Compound; Space group; Case; Theory; Surface energy [J m⁻²]
Fe4Pt2Pd3; C2/m; (100) surface, 8.0 Å film; r²SCAN; 2.06
Au2Pd3Sn2 (100); No. 12; 9.0 Å film; GGA-PBEsol; 1.31